* gaseous TeCl(OSiMe3), name: chloro(trimethylsiloxo)tellurium: ωB97M-V//ωB97X-D3(BJ) Te 5p weight in the excess-electron MO of the relaxed anion 84 %, Cl 3p weight in the excess-electron MO of the relaxed anion 9 %, O 2p weight in the excess-electron MO of the relaxed anion 6 %, rms radius of the anion orbital holding the extra electron after geometry relaxation 1.8 angstrom